First-principles data

formula, symmetry, case, method, remark, result
Cs2SiS3, "C2/m, #12", -, r²SCAN+D4, -, "lowest q = 0 optical phonon frequency ν_opt (minus sign if imaginary) 28.38 1/cm; direction-averaged optical dielectric constant 3.318; n_avg (long-wavelength limit, mean over directions) 1.821"
BaLaIr2Ge2, "P4mm, #99", -, hybrid DFT (HSE06), doubtful: it relaxed to a cell whose proportions differ from the given one's by over 8%, lowest q = 0 optical phonon frequency ν_opt (minus sign if imaginary) 80.01 1/cm
beta-GaSe, P63/mmc, +1.5% uniaxial strain along [1-100], r²SCAN+D3(BJ), -, lowest q = 0 optical phonon frequency ν_opt (minus sign if imaginary) 17.26 1/cm
Li2ZnSiS4, "Pmn21, #31", -, DFT (PBEsol), -, "lowest q = 0 optical phonon frequency ν_opt (minus sign if imaginary) 72.10 1/cm; direction-averaged optical dielectric constant 4.780; n_avg (long-wavelength limit, mean over directions) 2.186"
Na2SnZrTe4, P2/m, -, DFT (PBEsol), -, lowest q = 0 optical phonon frequency ν_opt (minus sign if imaginary) 33.78 1/cm
Nb3MoCN2, "Imm2, #44", -, DFT (PBEsol), -, lowest q = 0 optical phonon frequency ν_opt (minus sign if imaginary) 119.4 1/cm; λ_ep 0.775; electron mean free path at 300 K 3.547 nm
Cd2SnTe2Se2, "P2, #3", 6 GPa, DFT (PBEsol), -, lowest q = 0 optical phonon frequency ν_opt (minus sign if imaginary) 28.90 1/cm
Cr2GaC, C2/m, -, DFT (PBEsol), doubtful: it relaxed to a cell whose proportions differ from the given one's by over 8%, lowest q = 0 optical phonon frequency ν_opt (minus sign if imaginary) 114.5 1/cm
Cd2Zn2S3Te, "R3m, #160", biaxially strained by -2% in the (0001) plane, Stillinger-Weber (force field), -, lowest q = 0 optical phonon frequency ν_opt (minus sign if imaginary) 47.72 1/cm
Ba2ZnSeO6, "Fm-3m, #225", biaxially strained by +2.4% in the (001) plane, vdW-DF3-opt1, -, lowest q = 0 optical phonon frequency ν_opt (minus sign if imaginary) 68.59 1/cm
Nb3WCN2, "Imm2, #44", -, PET-MAD-S 1.6 (machine-learned potential), -, lowest q = 0 optical phonon frequency ν_opt (minus sign if imaginary) 86.72 1/cm
Ge5Si3, "R3m, #160", -, GFN1-xTB (tight binding), -, lowest q = 0 optical phonon frequency ν_opt (minus sign if imaginary) 48.51 1/cm